Computed values

Compound, Symmetry, System, Functional, Remark, Result, experimental value
hexagonal WTiC2, P-6m2, -, DFT-r2SCAN, -, lowest Γ-point phonon frequency excluding acoustic modes (imaginary reported as negative) 255.8 cm^-1, -
monoclinic ZrSi5N8, Pm, -, DFT-PBEsol, -, density ρ 3.552 g/cc; average nearest-neighbor distance 1.753 Å; cell length a 7.776 Å; b-axis lattice constant 2.987 Å; unit-cell edge length c 7.823 Å; angle β between the conventional lattice vectors a and c 117.8 deg, -
orthorhombic indium monosulfide, Pnnm, -, MACE-MPA-0 (machine-learned potential), doubtful: it relaxed to a cell whose proportions differ from the given one's by over 8%, isotropic shear modulus μ (Hill approximation) 16.12 GPa; aggregate Young's modulus Y (VRH) 40.97 GPa; Poisson's ratio (Hill) 0.271; polycrystalline longitudinal sound velocity 3.237 km s⁻¹; transverse wave speed c_T in a polycrystalline solid 1.815 km s⁻¹; Debye temperature Θ_D from the average sound velocity 205.9 K, -
211 MAX phase Ta2AlC, -, -, MS2, -, ΔE_f -0.53 eV atom⁻¹, -
MnSb2F12, -, 2D form, r2SCAN+rVV10, -, magnetization M 0.33 μB per atom, -
monoclinic ordered Sb2S1.5Te1.5, C2/m, -2% biaxial strain in the (001) plane, DFT (LDA), -, volume per atom 27.6 Å³ per atom, -
alpha-FeSO4, Cmcm, -, LDA+U, -, largest local magnetic moment (spin contribution) 3.799 μ_B, "ordered moment = 4.1 μB (orthorhombic, for Fe, 4.2 K)"
trigonal InAlPAs, P3m1, on the lattice of InGaPAs, DFT (LDA), -, calculated band gap E_g 1.16 eV, -
Co6AsP, C2, -1% biaxial strain in the (010) plane, DFT-PBEsol, -, volume per atom 10.8 Å³ per atom, -
monoclinic ordered Sn0.5Si0.125Ge0.375, Cm, +1.5% biaxial strain in the (001) plane, DFT-PBEsol, -, DOS within ~0.2 eV of E_F 0.115 states/eV per atom; strain energy per atom 3.543 meV atom⁻¹; half-trace of the in-plane stress tensor (compression negative) 1.414 GPa, -
tetragonal Zr2Fe, I4/mcm, -, DFT-PBEsol, -, DOS within ~0.2 eV of E_F 0.975 states/eV per atom, -
tetragonal YAu4Al8, I4/mmm, -, PET-OMat-S (machine-learned potential), without LO-TO splitting, highest Γ-point phonon frequency 401 cm^-1, -
Li2PbGeS4, I-4, -1% biaxial strain in the (001) plane, PBE+D3(BJ), -, electron effective mass m* 0.89 m0, -
tetragonal InH2F, P4/mmm, +1.5% uniaxial strain along [001], DFT-r2SCAN, -, cell length a 3.747 Å; unit-cell edge length c 4.354 Å; density ρ 3.689 g/cc; average nearest-neighbor distance 1.949 Å; shortest H–X distance (X in the first shell) 1.874 Å; longest H bond length in the first coordination shell 1.874 Å, -
YCu4Al8, I4/mmm, "+2% biaxial strain in the (100) plane, other dimensions held", DFT-PBE, doubtful, half-trace of the in-plane stress tensor (compression negative) 4.617 GPa, -
trigonal Ge7Si5, P3m1, -, DFT-PBE, -, hole eff. mass (directional harmonic avg.) 0.095 m0, -